At the HSE06 hybrid DFT level, a neutral aluminum-site vacancy (VAl) (site 1 of 3) in gallium aluminum antimonide (GaAl5Sb6) (R3) (pure-element reservoirs, 48-atom supercell) (remark: doubtful: it includes the strain energy of another functional's geometry) shows an E_f of 3.5 eV. At the optB86b-vdW level, a neutral indium-site vacancy (VIn) in palladium nickel indium antimonide (PdNi2InSb) (P3m1) (pure-element reservoirs, 30-atom supercell) (remark: doubtful: it includes the strain energy of another functional's geometry) shows an E_f of 2.8 eV. At the r²SCAN+rVV10 level, a neutral oxygen-site vacancy (v_O) (site 3 of 4) in MgMnVP2O8F2 (P-1) (pure-element reservoirs, 30-atom supercell) shows an E_f of 4.8 eV. At the GGA-PBEsol level, a neutral titanium-site vacancy (VTi) in a sheet of TiGeTe4 (pure-element reservoirs, 36-atom supercell) (remark: doubtful) shows an E_f of 3.4 eV. According to r²SCAN-L, neutral boron at an interstitial site (B_i) in strontium ruthenium phosphide (SrRu2P2) (I4/mmm) (pure-element reservoirs, 25-atom supercell) (remark: doubtful: it includes the strain energy of another functional's geometry) has an E_f of 1.3 eV. According to HSE06 hybrid DFT, a neutral Ni vacancy in CoNi2AgAl4 (P4/mmm) (32-atom cell, from the pure elements) (remark: doubtful: it includes the strain energy of another functional's geometry) has an E_f of 1.6 eV. At the SCAN+rVV10 level, a neutral germanium-site vacancy (VGe) (site 3 of 3) in iridium germanide (IrGe2) (C2/m) (Ge-rich environment, 36 atoms per supercell) (remark: doubtful: it includes the strain energy of another functional's geometry) shows an E_f of 2.3 eV. At the GGA-PBEsol level, a neutral germanium antisite on the platinum site (GePt) (site 2 of 2) in barium platinum tin germanide (Ba2Pt6SnGe) (C2/m) (pure-element reservoirs, 30-atom supercell) shows an E_f of 0.6 eV. According to MACE-MPA-0 (machine-learned potential), a neutral copper-site vacancy (VCu) (next to 6 Al and 6 Cu) in Ag-Cu-Al compound Ag2Cu3Al2 (R3m) (pure-element reservoirs, 28-atom supercell) has an E_f of 0.8 eV. At the r2SCAN meta-GGA level, a neutral sulfur self-interstitial (S_i) in Hf2ZrS4Se2 (P3m1) (pure-element reservoirs, 36-atom supercell) (remark: doubtful: it includes the strain energy of another functional's geometry) shows an E_f of 1.5 eV. According to r2SCAN meta-GGA, a neutral gallium-site vacancy (VGa) (site 4 of 7) in Ga7N2P2As3 (P1) (pure-element reservoirs, 28-atom supercell) (remark: doubtful) has an E_f of 3.2 eV. At the DFT-LDA level, a neutral oxygen self-interstitial (O_i) in Na2SO3 (P-3) (pure-element reservoirs, 36-atom supercell) (remark: doubtful: it includes the strain energy of another functional's geometry) shows an E_f of -2.9 eV. At the HSE06 hybrid DFT level, a neutral copper-site vacancy (VCu) (next to 7 Ag and 5 Cu) in Ag-Cu-Al compound Ag6Cu5Al (Amm2) (pure-element reservoirs, 36-atom supercell) (remark: doubtful: it includes the strain energy of another functional's geometry) shows an E_f of 0.7 eV. At the optB88-vdW level, a neutral phosphorus antisite on the arsenic site (PAs) (site 1 of 3) in Al7P2As5 (Imm2) (pure-element reservoirs, 28-atom supercell) (remark: doubtful: it includes the strain energy of another functional's geometry) shows an E_f of -0.4 eV. According to SG4, a neutral titanium-site vacancy (VTi) in HfTiNi2Cu2Ga2 (P-4m2) (pure-element reservoirs, 32-atom supercell) (remark: doubtful: it includes the strain energy of another functional's geometry) has an E_f of 0.5 eV. At the r2SCAN meta-GGA level, a neutral zinc-site vacancy (VZn) (site 2 of 3) in HgZn3S3Te (R3m) (pure-element reservoirs, 32-atom supercell) (remark: doubtful) shows an E_f of 1.6 eV. According to r2SCAN meta-GGA, a neutral nickel-site vacancy (VNi) (site 3 of 4) in Pt-Pd-Ni compound Pt2PdNi9 (P4/mmm) (pure-element reservoirs, 48-atom supercell) has an E_f of 1.3 eV. At the DFT-LDA level, a neutral titanium-site vacancy (VTi) (site 3 of 3) in titanium tantalum aluminum carbide (Ti5TaAl2C4) (P-3m1) (pure-element reservoirs, 48-atom supercell) (remark: doubtful: it includes the strain energy of another functional's geometry) shows an E_f of 8.2 eV. According to r2SCAN meta-GGA, a neutral nickel antisite on the manganese site (NiMn) in Mn-Ni-Zn compound MnNi2Zn (Fm-3m) (pure-element reservoirs, 32-atom supercell) has an E_f of 1.0 eV. According to r²SCAN+SOC, a neutral rhodium antisite on the aluminum site (RhAl) (next to 8 Rh) in Rh-Pt-Al compound Rh3PtAl4 (P4/mmm) (pure-element reservoirs, 32-atom supercell) has an E_f of 3.0 eV. According to r2SCAN meta-GGA, a neutral ruthenium antisite on the vanadium site (Ru_V) (next to 2 Ru and 6 V) in V-Ru compound V7Ru (Im-3m) (Ru-rich environment, 32 atoms per supercell) has an E_f of -1.1 eV. According to AM05, a neutral Ag vacancy in AgAu3Cu2Sn2 (Pm) (32-atom cell, from the pure elements) (remark: doubtful: it includes the strain energy of another functional's geometry) has an E_f of 0.8 eV. At the GGA-PBEsol level, a neutral selenium antisite on the tellurium site (SeTe) (site 5 of 6) in MgZn7Se2Te6 (P1) (pure-element reservoirs, 32-atom supercell) shows an E_f of -0.7 eV. According to rMS-RPBEl, a neutral Co vacancy in Mo2Ru3Co3 (P-6m2) (24-atom cell, from the pure elements) (remark: doubtful: it includes the strain energy of another functional's geometry) has an E_f of 2.4 eV.